r2SCAN+rVV10 predicts that Ba₈AgN₂ (C2/m) has a formation energy of -0.3 eV per atom. r2SCAN gives Ca2Ni3Cu (R-3m) a formation energy of -0.1 eV per atom. r2SCAN gives Sc₃Ag₂Al (Cmmm) a formation energy of -0.3 eV per atom. r2SCAN gives Sr₂PdPtZn (Imm2) a formation energy of -0.7 eV per atom. r2SCAN gives Li₄ICl₃ (Pmn2₁) a formation energy of -1.9 eV per atom. r2SCAN gives Zr₂CuIn₃ (Cm) a formation energy of -0.3 eV per atom. r2SCAN gives Ba₃Rh₂WO₉ (P6₃/mmc) a formation energy of -2.3 eV per atom. r2SCAN gives Ho5YN6 (C2/m) a formation energy of -2.0 eV per atom. r2SCAN+rVV10 gives FeTaSe₃ (Cmc2₁) a formation energy of -0.7 eV per atom. r2SCAN+rVV10 gives Ba₂Ag₃InSb₄ (P4̄m2) a formation energy of -0.6 eV per atom. r2SCAN gives Y3IrC4 (C2/m) a formation energy of -0.4 eV per atom. r2SCAN predicts that CuIn (P6/mmm) has a formation energy of -0.1 eV per atom. r2SCAN+rVV10 gives Tl2NbBr4F2 (I4/mmm) a formation energy of -1.7 eV per atom. r2SCAN predicts that Ca₆Ag₂Al (Fmmm) has a formation energy of -0.2 eV per atom. r2SCAN gives Hf₂NiAs₂ (P6₃/mmc) a formation energy of -1.0 eV per atom. r2SCAN gives TmPaGe₂O₈ (I4̄m2) a formation energy of -2.9 eV per atom.